DFT results

DFT (PBEsol) predicts that rutile TiO2 with 1 Al for Ti and 1 F for O in 8 formula units (lowest arrangement found, (110) film at -2% biaxial strain, space group Cm, the ideal rutile cell's axes a ≤ b, single domain at 0 K and fixed strain) (remark: the same calculation in r2SCAN+rVV10 missed its lab check; the cell is polar, so this may be a frozen ferroelectric's response; undoped rutile TiO2 comes out much too soft) has an average static permittivity ⟨εs⟩ of 56.4, a zero-frequency dielectric constant for E ⊥ film plane of 78.3, a static κ along the a axis of 57.5, a total (electronic + ionic) dielectric constant along b of 57.5 and an εc(0) of 54.1. DFT (PBEsol) predicts that ZrO2 (Pca2₁) doped with Ce at 18.8% of the cation sublattice (no applied stress, one SQS realization with cell contents Zr26Ce6O64) has an εr^S (static, mean) of 32.5, an εaa(0) at fixed strain, a being the long axis of 25.6, an εb at fixed strain (static) of 32.3 and a static dielectric constant parallel to the polarization axis c at constant strain of 39.6. r2SCAN+rVV10 gives tetragonal (P42/nmc) HfO2 with Zr on 75% of the cation sites, with the dopants filling adjacent cation planes in turn, normal to the polar phase's b axis (stress-free, Zr24Hf8O64 cell) (remark: this method missed its lab check) an εr^S (static, mean) of 54.1, a minimum principal value of the static relative permittivity tensor at fixed strain of 18.0, an intermediate principal static dielectric constant (strain-clamped) of 70.6 and an ε_max^S (static, largest principal value) of 73.6. DFT (PBEsol) predicts that CaHfO3 crystallized in a perovskite lattice (monodomain (001) epilayer at 0 K, 0% equibiaxial strain, Pnma, pseudocubic a ≤ b, fixed-strain boundary conditions) (remark: not checked against measurements; functionals give different space groups) has an average static permittivity ⟨εs⟩ of 30.9, a zero-frequency dielectric constant for E ⊥ film plane of 25.6, a static κ along the a axis of 25.3, a total (electronic + ionic) dielectric constant along b of 41.7 and an εc(0) of 25.6. DFT (PBEsol) gives polar Pca2₁ orthorhombic ZrO2 ((101) film, equibiaxial strain +1% (tensile positive)) (remark: not checked against measurements) an εr^S (static, mean) of 27.5, an out-of-plane static dielectric constant at fixed strain of 25.4, a mean high-frequency relative permittivity of 5.52, an εaa(0) at fixed strain, a being the long axis of 23.1, an εb at fixed strain (static) of 31.0 and a static dielectric constant parallel to the polarization axis c at constant strain of 28.5. DFT (r2SCAN) predicts that tetragonal (P42/nmc) ZrO2 with Si on 6.25% of the cation sites and Ce on 6.25% of the cation sites (stress-free, one quasi-random Zr28Si2Ce2O64 cell) (remark: the same calculation in r2SCAN+rVV10 missed its lab check; the tetragonal cell is distorted, and is tetragonal only on average; the cell is held, and may deform if free) has an εr^S (static, mean) of 40.2, a minimum principal value of the static relative permittivity tensor at fixed strain of 20.3, an intermediate principal static dielectric constant (strain-clamped) of 47.0 and an ε_max^S (static, largest principal value) of 53.3. DFT-LDA predicts that TiO2 (anatase, 8 f.u.) with 2 of the Ti sites occupied by Al and 1 of the O sites vacant (lowest arrangement found, (101) film at -2% biaxial strain, space group P1, the ideal anatase cell's axes, single domain at 0 K and fixed strain) (remark: the same calculation in r2SCAN+rVV10 missed its lab check; the anatase cell is partly reconstructed; functionals give different space groups; for one orientation of the dopants) has an average static permittivity ⟨εs⟩ of 18.7, a zero-frequency dielectric constant for E ⊥ film plane of 16.5, a static κ along the a axis of 15.9, a total (electronic + ionic) dielectric constant along b of 21.1 and an εc(0) of 19.1. DFT (PBEsol) predicts that tetragonal (P42/nmc) ZrO2 with Ni on 6.25% of the cation sites and compensating vacancies on 3.12% of the O sites (stress-free, one quasi-random Zr30Ni2O62 cell) (remark: the same calculation in r2SCAN+rVV10 missed its lab check) has an εr^S (static, mean) of 41.0, a minimum principal value of the static relative permittivity tensor at fixed strain of 21.5, an intermediate principal static dielectric constant (strain-clamped) of 48.5 and an ε_max^S (static, largest principal value) of 53.1. DFT (PBEsol) predicts that ZrO2:Ba (3.12 cat%) in the monoclinic P21/c phase with compensating V_O on 1.56% of sites (epitaxially strained to the (001) plane of the polar phase at +2% biaxial strain, in its own lowest-energy orientation, single Zr31BaO63 SQS) (remark: not checked against measurements) has an εr^S (static, mean) of 20.9, an εr,⊥ (static, clamped), long axis and twofold axis in the film's plane of 23.3, a mean high-frequency relative permittivity of 5.25, a minimum principal value of the static relative permittivity tensor at fixed strain of 17.7, an intermediate principal static dielectric constant (strain-clamped) of 21.5 and an ε_max^S (static, largest principal value) of 23.4. DFT (r2SCAN) predicts that ZrO2:Sr (3.12 cat%) in the monoclinic P21/c phase with compensating V_O on 1.56% of sites (epitaxially strained to the (001) plane of the polar phase at +3% biaxial strain, in its own lowest-energy orientation, single Zr31SrO63 SQS) (remark: not checked against measurements) has an εr^S (static, mean) of 20.8, an εr,⊥ (static, clamped), long axis and twofold axis in the film's plane of 22.5, a mean high-frequency relative permittivity of 4.77, a minimum principal value of the static relative permittivity tensor at fixed strain of 17.8, an intermediate principal static dielectric constant (strain-clamped) of 22.0 and an ε_max^S (static, largest principal value) of 22.6. DFT (PBEsol) gives polar Pca2₁ ZrO2 with cation-site Gd and anion-site F fractions of 3.12% and 1.56% respectively (no applied stress, one SQS realization with cell contents Zr31GdO63F) an εr^S (static, mean) of 26.2, an εaa(0) at fixed strain, a being the long axis of 22.4, an εb at fixed strain (static) of 28.6 and a static dielectric constant parallel to the polarization axis c at constant strain of 27.5. hybrid DFT (HSE06) gives N-doped tetragonal (P42/nmc) ZrO2 with N on 3.12% of anion sites and charge-compensating O vacancies on 1.56% of O sites (Zr32O61N2 supercell, zero stress) (remark: the same calculation in r2SCAN+rVV10 missed its lab check) an εr^S (static, mean) of 46.5, a minimum principal value of the static relative permittivity tensor at fixed strain of 19.9, an intermediate principal static dielectric constant (strain-clamped) of 57.5 and an ε_max^S (static, largest principal value) of 62.1. DFT (PBEsol) predicts that polar orthorhombic (Pca21) ZrO2 with La on 6.25% of the cation sites and compensating vacancies on 1.56% of the O sites ((001) film at -1% biaxial strain, one quasi-random Zr30La2O63 cell) (remark: not checked against measurements) has an εr^S (static, mean) of 26.7, an out-of-plane static dielectric constant at fixed strain of 29.6, a mean high-frequency relative permittivity of 5.47, an εaa(0) at fixed strain, a being the long axis of 22.7, an εb at fixed strain (static) of 27.8 and a static dielectric constant parallel to the polarization axis c at constant strain of 29.6. hybrid DFT (HSE06) gives Hf0.5Zr0.5O2 (Pca2₁) doped with C at 3.12% of the cation sublattice (no applied stress, one SQS realization with cell contents Zr16Hf15CO64) an εr^S (static, mean) of 22.0, an εaa(0) at fixed strain, a being the long axis of 19.5, an εb at fixed strain (static) of 22.8 and a static dielectric constant parallel to the polarization axis c at constant strain of 23.7. r2SCAN+rVV10 predicts that the polar Pca2₁ phase of ZrO2 with 6.25 cat.% Al and 6.25 cat.% Ta ((001) thin film under -2% biaxial strain, one quasirandom Zr28Al2Ta2O64 supercell) (remark: not checked against measurements) has an εr^S (static, mean) of 23.7, an out-of-plane static dielectric constant at fixed strain of 26.9, a mean high-frequency relative permittivity of 5.02, an εaa(0) at fixed strain, a being the long axis of 20.0, an εb at fixed strain (static) of 24.2 and a static dielectric constant parallel to the polarization axis c at constant strain of 26.9. DFT (r2SCAN) gives Gd-substituted polar orthorhombic Hf0.5Zr0.5O2 with Gd on 6.25% of cation sites and 1.56% of the O sites vacant to compensate it ((111) thin film under -2% biaxial strain, one quasirandom Hf15Zr15Gd2O63 supercell) (remark: not checked against measurements) an εr^S (static, mean) of 22.9, an out-of-plane static dielectric constant at fixed strain of 23.8, a mean high-frequency relative permittivity of 4.82, an εaa(0) at fixed strain, a being the long axis of 19.7, an εb at fixed strain (static) of 23.8 and a static dielectric constant parallel to the polarization axis c at constant strain of 25.1. DFT-LDA predicts that a rutile cell of 8 TiO2 formula units in which cerium replaces 4 of the titanium atoms (one quasi-random cell, stress-free, space group P1, the ideal rutile cell's axes a ≤ b, single domain at 0 K and fixed strain) (remark: the same calculation in r2SCAN+rVV10 missed its lab check; the rutile cell is partly reconstructed; the cell is polar, so this may be a frozen ferroelectric's response; undoped rutile TiO2 comes out much too soft) has an average static permittivity ⟨εs⟩ of 33.7, a static κ along the a axis of 31.7, a total (electronic + ionic) dielectric constant along b of 31.2 and an εc(0) of 38.2. DFT-LDA predicts that 6.25 cat.% Gd + 3.12 cat.% Ce co-doped tetragonal Hf0.5Zr0.5O2 (P42/nmc) with compensating O vacancies on 1.56% of O sites (no applied stress, one SQS realization with cell contents Zr15Hf14Gd2CeO63) (remark: the same calculation in r2SCAN+rVV10 missed its lab check) has an εr^S (static, mean) of 40.5, a minimum principal value of the static relative permittivity tensor at fixed strain of 24.8, an intermediate principal static dielectric constant (strain-clamped) of 40.1 and an ε_max^S (static, largest principal value) of 56.6. DFT-LDA predicts that titanium-doped HfO2, monoclinic P21/c polymorph, 6.25% cation-site doping (epitaxially strained to the (001) plane of the polar phase at +2% biaxial strain, in its own lowest-energy orientation, single Hf30Ti2O64 SQS) (remark: not checked against measurements) has an εr^S (static, mean) of 18.4, an εr,⊥ (static, clamped), long axis and twofold axis in the film's plane of 21.5, a mean high-frequency relative permittivity of 5.10, a minimum principal value of the static relative permittivity tensor at fixed strain of 15.1, an intermediate principal static dielectric constant (strain-clamped) of 18.5 and an ε_max^S (static, largest principal value) of 21.5. DFT (PBEsol) gives Y-substituted polar orthorhombic ZrO2 with Y on 12.5% of cation sites and 3.12% of the O sites vacant to compensate it ((111) thin film under 0% biaxial strain, one quasirandom Zr28Y4O62 supercell) (remark: not checked against measurements; a more distorted form of the stress-free polar phase is lower) an εr^S (static, mean) of 26.9, an out-of-plane static dielectric constant at fixed strain of 26.0, a mean high-frequency relative permittivity of 5.28, an εaa(0) at fixed strain, a being the long axis of 21.9, an εb at fixed strain (static) of 27.2 and a static dielectric constant parallel to the polarization axis c at constant strain of 31.7. DFT-LDA gives Ruddlesden-Popper Sr5Ti4O13 ((001) film at +1% biaxial strain, space group Cmc21, the ideal Ruddlesden-Popper cell's axes a ≤ b, single domain at 0 K and fixed strain) (remark: the same calculation in r2SCAN+rVV10 missed its lab check; functionals disagree on how polar it is; the cell is polar, so this may be a frozen ferroelectric's response; its symmetry isn't settled) an average static permittivity ⟨εs⟩ of 259, a zero-frequency dielectric constant for E ⊥ film plane of 40.2, a static κ along the a axis of 368, a total (electronic + ionic) dielectric constant along b of 368 and an εc(0) of 40.2. DFT-LDA predicts that gadolinium-doped tetragonal ZrO2 (space group P42/nmc) with Gd on 6.25% of its cation sites and compensating vacancies on 1.56% of its O sites (epitaxially strained to the (111) plane of the polar phase at 0% biaxial strain, in its own lowest-energy orientation, single Zr30Gd2O63 SQS) (remark: the same calculation in r2SCAN+rVV10 missed its lab check) has an εr^S (static, mean) of 37.0, a static ε^S33 in the film frame, fourfold axis at ~55° to the film normal of 34.5, a minimum principal value of the static relative permittivity tensor at fixed strain of 23.1, an intermediate principal static dielectric constant (strain-clamped) of 42.2 and an ε_max^S (static, largest principal value) of 45.6. DFT-LDA gives 6.25 cat.% Y + 3.12 cat.% Si co-doped tetragonal ZrO2 (P42/nmc) with compensating O vacancies on 1.56% of O sites (no applied stress, one SQS realization with cell contents Zr29Y2SiO63) (remark: the same calculation in r2SCAN+rVV10 missed its lab check) an εr^S (static, mean) of 33.6, a minimum principal value of the static relative permittivity tensor at fixed strain of 24.5, an intermediate principal static dielectric constant (strain-clamped) of 35.7 and an ε_max^S (static, largest principal value) of 40.6. r2SCAN+rVV10 gives cerium-doped ZrO2, monoclinic P21/c polymorph, 12.5% cation-site doping (no applied stress, one SQS realization with cell contents Zr28Ce4O64) an εr^S (static, mean) of 21.5, a minimum principal value of the static relative permittivity tensor at fixed strain of 18.7, an intermediate principal static dielectric constant (strain-clamped) of 21.7 and an ε_max^S (static, largest principal value) of 24.0.